Mg2Ti3Pd17Au6 (space group R-3m, #166) | r2SCAN | bulk modulus: 170 GPa
YAgTe2 (space group P3m1, #156) | r2SCAN+rVV10 | bulk modulus: 49 GPa
Li2Co5O10 (space group C2/m, #12) | r2SCAN | bulk modulus: 92 GPa
CdGa35N36 (space group P3m1, #156) | r2SCAN | bulk modulus: 193 GPa